Ni₇Ti (space group P-6m2) / DFT-r2SCAN / DOS at the Fermi level: 1.48 per eV per atom